CoNi3Si8 [Pm-3m], (100) surface, no spin; r²SCAN; vacuum work function: 4.64 eV
tetragonal PdRh3Fe2(101) surface [P4/mmm]; r²SCAN; vacuum work function: 4.36 eV
Pt3B [P2221], (101) surface; r²SCAN; vacuum work function: 5.26 eV
monoclinic Zr3ScC3Br2(001) surface [P21/m]; r²SCAN; vacuum work function: 4.48 eV
orthorhombic MnSi(010) surface [Pnma]; r²SCAN; vacuum work function: 4.06 eV
tetragonal Zn2Ru3Ta2(001) surface [I4/mmm]; r²SCAN; vacuum work function: 3.73 eV
cubic Ir6Zr2B(110) surface [Fm-3m]; r²SCAN; vacuum work function: 4.50 eV
ScCo2Sb [Fm-3m], (111) surface; r²SCAN; vacuum work function: 2.90 eV